Calculated properties

| Formula | Space group | System | Theory | Remark | Result |
|---|---|---|---|---|---|
| BN | F-43m | interstitial Ag | G₀W₀@r2SCAN + r2SCAN relaxation energies | a lower state may be missing; not converged with the cell's size; less sure for a partly filled d or f shell; the host's gap may be too narrow; the guest may have taken a host atom's site; not checked against measurements | ε(1+/1-) − E_v 3.31 eV |
| hexagonal molybdenum ditelluride | - | point defect Be_Mo | r2SCAN+rVV10 with HSE06 band edges | a charge may not be stable | ε(1-/2-) − E_v 0.87 eV; E_c − ε(1-/2-) 0.32 eV |
| hexagonal La2O3 | P-3m1 | Co on La's site, net spin 2 μB at charge -2 and 1 μB at charge -3 | HSE | it has rearranged away from the named sites; the host itself traps this carrier about as well | ε(2-/3-) − E_v 4.93 eV; E_c − ε(2-/3-) 0.31 eV |
| 4H-silicon carbide | - | V_C-Si_C complex, hk configuration on C sites, total magnetic moment 0 μ_B for q = 0 and 1 μ_B for q = -1 | HISS | this method missed its lab check | ε(0/1-) − E_v 3.13 eV; E_c − ε(0/1-) 0.55 eV |